Simulation summary

[HSE06 hybrid DFT] Ti₃Te₅ (space group P1̄), neutral missing titanium atom (site 4 of 4), 32-atom cell, Te-rich (remark: doubtful: it includes the strain energy of another functional's geometry): E_form = 0.17 eV
[DFT (PBEsol)] cubic CaSiO3 perovskite (space group Pm-3m), Lu substituting for Ca, 1 in 8 (remark: doubtful): total spin moment per cell = 0.332 μB, highest spin moment of any atom = 0.019 μB
[DFT-LDA] In7P2Sb5 (space group P1), Ge substituting for Sb (site 5 of 5), 1 in 10 (remark: doubtful: it includes the strain energy of another functional's geometry): energy of substitution = 0.67 eV
[DFT-LDA] BaAuAl₆ (space group P4/mmm), substitutional gallium on the aluminum site (5-fold site), 1 in 24: D(E) averaged from about 0.4 eV below to about 0.4 eV above E_F = 0.259 states/eV per atom
[DFT (PBEsol)] Ag₂Sn₂SiGeSe₈ (space group C2): D(E) averaged from about 0.4 eV below to about 0.4 eV above E_F = 0.356 states/eV per atom
[HSE06 hybrid DFT] TaRe₃S₄Te₄ (space group R3m), substitutional antimony on the tantalum site, 1 in 4: energy of substitution = 3.31 eV
[DFT-LDA] CaSn₂(112̄0) slab (space group R3̄m), 6.6 Å film: computed band gap = 0.00 eV
[PET-OMAD-S (machine-learned potential)] Ti2CAs (space group R-3m) (remark: doubtful: it relaxed to a cell whose proportions differ from the given one's by over 8%): atomic volume = 13.1 Å³/atom
[DFT (PBEsol)] HfZn₃Al₃ (space group R3̄m): elastic stiffness constant C33 = 154.4 GPa, elastic stiffness constant C44 = 40.64 GPa, highest zone-center phonon frequency of the computed cell = 362.6 cm^-1, polycrystalline Poisson's ratio ν (Hill average) = 0.245, v_L (polycrystal) = 5.129 km/s, isotropic aggregate V_S = 2.979 km/s
[DFT (PBEsol)] Ga2AlBAs4 (space group R3m), (11-20) surface, 9.6 Å film: valence band maximum below the vacuum level = 5.01 eV
[r2SCAN meta-GGA] Ti₅Ge₃ (space group P3̄1m), substitutional indium on the germanium site, 1 in 18: energy of substitution = 1.89 eV
[rVV10] Bi₂SSeI₂ (space group Pm), two-dimensional (2D) nanosheet, 1 layer: harmonic average of the effective mass of holes over crystal directions = 0.966 m0
[HSE12s] Co₂In₃ (space group P3̄m1): D(E) averaged from about 0.4 eV below to about 0.4 eV above E_F = 0.247 states/eV per atom, spin polarization ratio near the Fermi energy = 5.45 %, highest spin moment of any atom = 1.960 μB
[HSE06 hybrid DFT] Mg₂PbMnO₆ (space group R3), neutral missing oxygen atom (site 2 of 2), 40-atom cell: computed largest gap near E_F = 1.778 eV, computed occupied-unoccupied gap = 1.778 eV, total spin moment per cell = 12 μB, highest spin moment of any atom = 2.778 μB
[r2SCAN+rVV10] CoPt3Se8 (space group R-3m), sheet, 2 layers: mean nearest-neighbor separation = 2.427 Å, vertical height h between the lowest and highest atoms = 8.185 Å, average interlayer distance d = 5.497 Å
[r2SCAN+D3(BJ)] TaNb₅As₂P₄ (space group Cm), neutral interstitial oxygen, 36-atom cell, from the pure elements: E_form = -1.67 eV
[DFT (PBEsol)] Cs₂PoI₆ (space group Fm3̄m), substitutional bismuth on the polonium site, 1 in 4: energy of substitution = 0.07 eV
[HSE06 hybrid DFT] Ba2Pt6AlP (space group R-3m): computed band gap = 0.00 eV
[PET-OMAD-S (machine-learned potential)] YCu3Ga2 (space group P63/mmc), (10-10) surface, 3.5 Å film: surface energy σ = 1.48 J/m2
[r2SCAN+rVV10] Hf₃S₃Se₂Te (space group Cm): cell length a = 18.76 Å, unit cell dimension b = 3.625 Å, c = 6.921 Å, density = 6.827 g cm⁻³, mean nearest-neighbor separation = 2.595 Å, lattice parameter β (conventional cell) = 108.5 degrees
[DFT (PBEsol)] Ti3Al (space group I4/mmm): D(E) averaged from about 0.4 eV below to about 0.4 eV above E_F = 1.083 states/eV per atom
[MS-PBEl] Ca₆NiSb₂(101̄0) slab (space group P6̄2m), 21.4 Å film: D(E) averaged from about 0.2 eV below to about 0.2 eV above E_F = 0.577 states/eV per atom
[r2SCAN+SOC] TaIr₃(0001) slab (space group R3̄m), 11.1 Å film: D(E) averaged from about 0.2 eV below to about 0.2 eV above E_F = 0.686 states/eV per atom
[PET-MAD-S 1.6 (machine-learned potential)] PtSe (space group P4₂/m), neutral antisite selenium on the platinum sublattice (site 1 of 3), 32-atom cell, Se-rich: E_form = 0.58 eV
[DFT (PBEsol)] Ti3CuAg2S8 (space group R-3m): elastic stiffness constant C33 = 136.7 GPa, elastic stiffness constant C44 = 7.05 GPa, highest zone-center phonon frequency of the computed cell = 387.3 cm^-1, ΔE_mix vs. R3̄m Ti₃Cu₃S₈ and R3̄m Ti₃Ag₃S₈ = 14.07 meV atom⁻¹, polycrystalline Poisson's ratio ν (Hill average) = 0.417, v_L (polycrystal) = 5.061 km/s
[HSE06 hybrid DFT] Hf₂Zr₅TaN₈ (space group P1), substitutional oxygen on the nitrogen site (site 8 of 8), 1 in 16: energy of substitution = -1.64 eV
[SOGGA] CaAuAl(101̄0) slab (space group P6̄2m), 6.2 Å film: computed band gap = 0.00 eV
[mBEEF] Cs₂PbCl₂At₂(100) slab (space group I4/mmm), 14.1 Å film: electron affinity χ = 2.77 eV
[DFT (PBEsol)] Ba₂AuP, (110)-oriented film, about 8 Å thick (on the ordered crystal's own axes): electron affinity χ = 2.69 eV
[HISS] Hg2SiTe4 (space group I-42m), (101) surface, 5.6 Å film: valence band maximum below the vacuum level = 6.05 eV
[HSE06 hybrid DFT] HfSnSSe₃, two-dimensional (2D) nanosheet: cell length a = 6.510 Å, unit cell dimension b = 7.634 Å, vertical height h between the lowest and highest atoms = 3.092 Å
[r2SCAN meta-GGA] Sc2TiSnN (space group P4/mmm), O substituting for N, 1 in 6: D(E) averaged from about 0.4 eV below to about 0.4 eV above E_F = 0.805 states/eV per atom